According to PW6B95-D3(BJ)//ωB97X-D3(BJ), the gas-phase reaction of Pt(CH3)2(cod) with PH3 to give PtH(CH3)2(PH2)(cod) (cod: 1,5-cyclooctadiene) (remark: the same calculation in ωB97M-V missed its lab check on transition metals' reaction enthalpies; a species has a lower, rearranged form; the path may end in a higher isomer of the product) has an enthalpy of reaction at 298 K of 47.8 kJ/mol.

At the ωB97M-V//ωB97X-D3(BJ) level, the gas-phase protolysis TaH3Cp2 + HBr → TaH2Cp2Br + H2 (remark: this method missed its lab check on transition metals' reaction enthalpies) shows an enthalpy of reaction at 298 K of -85.6 kJ/mol, a Gibbs free energy of reaction at 100 °C and 1 bar of -73.7 kJ/mol, a Gibbs free energy of reaction at 200 °C and 1 bar of -70.4 kJ/mol, a Gibbs free energy of reaction at 300 °C and 1 bar of -67.3 kJ/mol and a Gibbs free energy of reaction at 400 °C and 1 bar of -64.3 kJ/mol.

According to PW6B95-D3(BJ)//ωB97X-D3(BJ), the gas-phase ligand exchange Mo(CH2CHCH2)Cp(CO)2 + TiCl4 → MoCpCl(CO)2 + Ti(CH2CHCH2)Cl3 (remark: not checked against measurements) has an enthalpy of reaction at 298 K of 141.8 kJ/mol.

At the ωB97M-V//ωB97X-D3(BJ) level, the homogeneous gas-phase protolytic reaction between Pt(CH3O)2F4 and CH3OH producing Pt(CH3O)3F3 and HF (remark: this method missed its lab check on transition metals' reaction enthalpies; strong spin-orbit coupling is left out) shows an enthalpy of reaction at 298 K of -23.9 kJ/mol, a Gibbs free energy of reaction at 100 °C and 1 bar of -16.5 kJ/mol, a Gibbs free energy of reaction at 200 °C and 1 bar of -14.3 kJ/mol, a Gibbs free energy of reaction at 300 °C and 1 bar of -12.2 kJ/mol and a Gibbs free energy of reaction at 400 °C and 1 bar of -10.2 kJ/mol.

At the r2SCAN-D4//ωB97X-D3(BJ) level, the gas-phase protolysis MoOCl3 + H2O2 → MoO(OOH)Cl2 + HCl (remark: the same calculation in ωB97M-V missed its lab check on transition metals' reaction enthalpies) shows an enthalpy of reaction at 298 K of -21.4 kJ/mol.

At the CCSD(T)//ωB97X-D3(BJ) level, the gas-phase ligand exchange Ga(C2H5)F2 + Zn(C2H5)2 → Ga(C2H5)2F + Zn(C2H5)F (remark: not checked against measurements) shows an enthalpy of reaction at 298 K of -8.9 kJ/mol.

According to r2SCAN-D4//ωB97X-D3(BJ), the homogeneous gas-phase protolytic reaction between Ta(OH)2F3 and H2O producing Ta(OH)3F2 and HF (remark: the same calculation in ωB97M-V missed its lab check on transition metals' reaction enthalpies) has an enthalpy of reaction at 298 K of 41.6 kJ/mol.

According to PW6B95-D3(BJ)//ωB97X-D3(BJ), the ligand redistribution HfHF3(g) + AlH3(g) → HfH2F2(g) + AlH2F(g) (remark: not checked against measurements) has an enthalpy of reaction at 298 K of 43.0 kJ/mol.

According to PW6B95-D3(BJ)//ωB97X-D3(BJ), the reaction of Pt(acac)2 with SiCl4 in the gas phase to give Pt(acac)Cl and SiCl3OC(CH3)(CHC(CH3)(O)) (acac: acetylacetonate) (remark: not checked against measurements) has an enthalpy of reaction at 298 K of 127.2 kJ/mol.

According to r2SCAN-D4//ωB97X-D3(BJ), the ligand redistribution WO2Cl2(g) + In(CH3)3(g) → WO2(CH3)Cl(g) + In(CH3)2Cl(g) (remark: not checked against measurements) has an enthalpy of reaction at 298 K of -44.0 kJ/mol.

At the r2SCAN-D4//ωB97X-D3(BJ) level, the gas-phase addition MoO2Cl2 + HBr → MoO(OH)BrCl2 (remark: not checked against measurements) shows an enthalpy of reaction at 298 K of -5.8 kJ/mol.

At the PBE0-D3(BJ)//ωB97X-D3(BJ) level, the bimolecular gas-phase abstraction step CH3 + Sn(CH3)4 → CH4 + Sn(CH2)(CH3)3 shows an enthalpy of reaction at 298 K of -9.9 kJ/mol.

At the PBE0-D3(BJ)//ωB97X-D3(BJ) level, the gas-phase addition MoOCl4 + HCOOH → Mo(HCOO)(OH)Cl4 (remark: not checked against measurements; a species has a lower, rearranged form) shows an enthalpy of reaction at 298 K of 77.0 kJ/mol.

At the CCSD(T)//ωB97X-D3(BJ) level, the gas-phase oxidative addition Ru(CO)3 + GeH4 → RuH(GeH3)(CO)3 (remark: the same calculation in ωB97M-V missed its lab check on transition metals' reaction enthalpies) shows an enthalpy of reaction at 298 K of -165.1 kJ/mol.

At the PW6B95-D3(BJ)//ωB97X-D3(BJ) level, the homogeneous gas-phase protolytic reaction between In(CH3)3 and H2O2 producing In(CH3)2(OOH) and CH4 shows an enthalpy of reaction at 298 K of -85.5 kJ/mol.

According to PBE0-D3(BJ)//ωB97X-D3(BJ), the bimolecular gas-phase abstraction step NH2 + Ta(CH3O)5 → NH3 + Ta(CH3O)4(HCHO) (remark: the same calculation in ωB97M-V missed its lab check on transition metals' reaction enthalpies) has an enthalpy of reaction at 298 K of -59.5 kJ/mol.

At the CCSD(T)//ωB97X-D3(BJ) level, the insertion NiCl2(g) + SiHCl(g) → Ni(SiHCl2)Cl(g) (remark: the same calculation in ωB97M-V missed its lab check on transition metals' reaction enthalpies; a large T1 diagnostic; an atom bridges the metal and another atom in the product) shows an enthalpy of reaction at 298 K of -220.1 kJ/mol.

According to r2SCAN-D4//ωB97X-D3(BJ), the gas-phase silylation RuOF4 + Si2Cl6 → RuO(SiCl3)F3 + SiCl3F (remark: not checked against measurements; a species has a lower, rearranged form) has an enthalpy of reaction at 298 K of -208.2 kJ/mol.

At the CCSD(T)//ωB97X-D3(BJ) level, the homogeneous gas reaction Ga(CH3)3 + O → Ga(CH2)(CH3)2 + OH (abstraction by O) shows an enthalpy of reaction at 298 K of -11.4 kJ/mol.

According to ωB97M-V//ωB97X-D3(BJ), the gas-phase ligand exchange TaH3Cl2 + SiH4 → TaH4Cl + SiH3Cl (remark: not checked against measurements) has an enthalpy of reaction at 298 K of 116.1 kJ/mol, a Gibbs free energy of reaction at 100 °C and 1 bar of 108.5 kJ/mol, a Gibbs free energy of reaction at 200 °C and 1 bar of 106.2 kJ/mol, a Gibbs free energy of reaction at 300 °C and 1 bar of 103.9 kJ/mol and a Gibbs free energy of reaction at 400 °C and 1 bar of 101.5 kJ/mol.

At the PW6B95-D3(BJ)//ωB97X-D3(BJ) level, the gas-phase oxidative addition Rh(C2H4)Cp + GeH4 → RhH(C2H4)(GeH3)Cp (remark: the same calculation in ωB97M-V missed its lab check on transition metals' reaction enthalpies) shows an enthalpy of reaction at 298 K of -155.9 kJ/mol.

According to ωB97M-V//ωB97X-D3(BJ), the abstraction reaction Cu(iPr-amd) + NH2 -> Cu(CH3CH(CH3)NC(CH2)NCH(CH3)CH3) + NH3 (gas phase) (iPr-amd: N,N'-diisopropylacetamidinate) (remark: this method missed its lab check on transition metals' reaction enthalpies) has an enthalpy of reaction at 298 K of -42.7 kJ/mol, a Gibbs free energy of reaction at 100 °C and 1 bar of -42.1 kJ/mol, a Gibbs free energy of reaction at 200 °C and 1 bar of -42.1 kJ/mol, a Gibbs free energy of reaction at 300 °C and 1 bar of -42.1 kJ/mol and a Gibbs free energy of reaction at 400 °C and 1 bar of -42.2 kJ/mol.

According to r2SCAN-D4//ωB97X-D3(BJ), the homogeneous gas-phase protolytic reaction between Al(OH)2Cl and H2O producing Al(OH)3 and HCl has an enthalpy of reaction at 298 K of 21.5 kJ/mol.

At the PBE0-D3(BJ)//ωB97X-D3(BJ) level, the gas-phase protolysis NbH3Cp2 + CH3OH → NbH2(CH3O)Cp2 + H2 (remark: the same calculation in ωB97M-V missed its lab check on transition metals' reaction enthalpies) shows an enthalpy of reaction at 298 K of 4.1 kJ/mol.

At the ωB97M-V//ωB97X-D3(BJ) level, the gas-phase ligand exchange Ta(CH3)3Br2 + Al(CH3)3 → Ta(CH3)4Br + Al(CH3)2Br (remark: not checked against measurements) shows an enthalpy of reaction at 298 K of 13.0 kJ/mol, a Gibbs free energy of reaction at 100 °C and 1 bar of 5.5 kJ/mol, a Gibbs free energy of reaction at 200 °C and 1 bar of 3.2 kJ/mol, a Gibbs free energy of reaction at 300 °C and 1 bar of 0.9 kJ/mol and a Gibbs free energy of reaction at 400 °C and 1 bar of -1.5 kJ/mol.

At the r2SCAN-D4//ωB97X-D3(BJ) level, the insertion WBr5(g) + SiCl2(g) → W(SiBrCl2)Br4(g) (remark: the same calculation in ωB97M-V missed its lab check on transition metals' reaction enthalpies; strong spin-orbit coupling is left out; the bond is only partly broken in the product) shows an enthalpy of reaction at 298 K of -160.6 kJ/mol.

According to r2SCAN-D4//ωB97X-D3(BJ), the gas-phase ligand exchange CoCl2 + SiH3N(CH3)2 → Co(N(CH3)2)Cl + SiH3Cl (remark: not checked against measurements) has an enthalpy of reaction at 298 K of 23.0 kJ/mol.

At the PBE0-D3(BJ)//ωB97X-D3(BJ) level, the gas-phase ligand exchange Rh(CH2CHCH2)3 + Al(N(CH3)2)3 → Rh(CH2CHCH2)2(N(CH3)2) + Al(CH2CHCH2)(N(CH3)2)2 (remark: not checked against measurements) shows an enthalpy of reaction at 298 K of 149.4 kJ/mol.

According to CCSD(T)//ωB97X-D3(BJ), the gas-phase protolysis Ta(OH)Br4 + H2O → Ta(OH)2Br3 + HBr (remark: the same calculation in ωB97M-V missed its lab check on transition metals' reaction enthalpies) has an enthalpy of reaction at 298 K of -8.7 kJ/mol.

At the CCSD(T)//ωB97X-D3(BJ) level, the gas-phase protolysis WH(O)Cl3 + H2 → WH2(O)Cl2 + HCl (remark: the same calculation in ωB97M-V missed its lab check on transition metals' reaction enthalpies) shows an enthalpy of reaction at 298 K of 54.6 kJ/mol.

At the ωB97M-V//ωB97X-D3(BJ) level, the gas-phase protolysis SiH(CH3)3 + CH3C(O)OH → Si(CH3)3(OC(CH3)(O)) + H2 shows an enthalpy of reaction at 298 K of -98.4 kJ/mol, a Gibbs free energy of reaction at 100 °C and 1 bar of -81.3 kJ/mol, a Gibbs free energy of reaction at 200 °C and 1 bar of -76.7 kJ/mol, a Gibbs free energy of reaction at 300 °C and 1 bar of -72.4 kJ/mol and a Gibbs free energy of reaction at 400 °C and 1 bar of -68.2 kJ/mol.

At the r2SCAN-D4//ωB97X-D3(BJ) level, the gas-phase protolysis YCp3 + N2H4 → Y(NH2NH)Cp2 + CpH (remark: the same calculation in ωB97M-V missed its lab check on transition metals' reaction enthalpies) shows an enthalpy of reaction at 298 K of 39.3 kJ/mol.